Simulation summary

Calculations on an O atom (neighbours Ga at 1.86 Å (which has 4 O), Ga at 1.99 Å (3 O), Ga at 2.15 Å (5 O), Ga at 2.20 Å (5 O); 3.99 Å from the defect) at an O vacancy holding one H (charge 0; as H on metal; the missing O was bonded to 2 Ga and 1 Zn; nearest metals Ga at 1.6 Å, Zn at 2.1 Å, Ga at 2.8 Å, Ga at 3.1 Å and Ga at 3.2 Å) in a-GaZnO (Ga:Zn = 5:1) with r2SCAN meta-GGA (remark: not checked against measurements; a learned potential made the glass; this form is never the stable one in HSE06) yield an isotropic ¹⁷O hyperfine constant a_iso of -85.0 MHz, a principal ¹⁷O HFCC (smallest in magnitude) of -75.0 MHz, a ¹⁷O hyperfine tensor eigenvalue of second-largest magnitude of -76.0 MHz and an oxygen-17 principal hyperfine parameter A of largest magnitude of -105 MHz.
With HSE06 on r2SCAN geometries, we obtain for an O atom (neighbours Ga at 1.77 Å (which has 3 O), Ga at 1.93 Å (5 O), Ga at 2.08 Å (5 O); 2.64 Å from the defect) at an O vacancy (charge +1; the missing O was bonded to 2 Ga and 1 Zn; nearest metals Ga at 1.7 Å, Ga at 1.7 Å, Zn at 2.1 Å, Zn at 3.6 Å and Zn at 3.8 Å) in a-GaZnO (Ga:Zn = 2:1) (remark: not checked against measurements; a learned potential made the glass; this form is never the stable one in HSE06) an isotropic ¹⁷O hyperfine constant a_iso of -18.1 MHz, a principal ¹⁷O HFCC (smallest in magnitude) of -4.7 MHz, a ¹⁷O hyperfine tensor eigenvalue of second-largest magnitude of -5.4 MHz and an oxygen-17 principal hyperfine parameter A of largest magnitude of -44.2 MHz.